First-principles data

We ran DFT-r2SCAN on In₂Rh [No. 225] and found that its lattice parameter a is 6.331 Å, its density ρ is 8.706 g/cc, its average distance from each atom to its closest neighbor is 2.741 Å and its average distance between Rh and its 8 nearest neighbours is 2.741 Å. When ZrMnGaC [P-6m2] is calculated with DFT-PBEsol, the lattice parameter a is 3.114 Å, the c lattice constant is 12.87 Å, the density ρ is 7.005 g/cc, the average distance from each atom to its closest neighbor is 2.248 Å and the average distance between Ga and its 6 nearest neighbours is 2.787 Å. When KNbO3 [P4mm] is calculated with DFT-HSE06, the lattice parameter a is 3.958 Å, the c lattice constant is 4.120 Å, the density ρ is 4.632 g/cc, the average distance from each atom to its closest neighbor is 2.080 Å and the average distance between K and its 12 nearest neighbours is 2.839 Å. Experimentally, it has a = 4.002, c = 4.064 Å (tetragonal perovskite). Experimentally, KNbO3 (Amm2) has a density of 4630 kg/m³, or 4.63 g/cm³ (single crystal). When an ultrathin sheet of AsGaSiTe (bilayer, 180° twist, Te on top of As) is calculated with HSE06+D3, the lattice parameter a is 3.845 Å, the average distance from each atom to its closest neighbor is 2.453 Å, the thickness d from the bottommost to the topmost atom is 13.72 Å and the centre-to-centre interlayer spacing is 8.958 Å.